Computed values

A Zn atom (bonded to 5 O; 2.66 Å from the defect) at interstitial H (charge +1; as a hydroxyl; nearest metals Ga at 2.5 Å, Zn at 2.5 Å, Zn at 2.7 Å, Ga at 2.8 Å and Ga at 3.0 Å) in amorphous InGaZnO4 was studied in r2SCAN (remark: such values missed their lab check; a learned potential made the glass; includes a lasting rearrangement of the glass), where its ⁶⁷Zn NMR quadrupolar coupling parameter C_Q equals 15.8 MHz and its ηQ equals 0.65.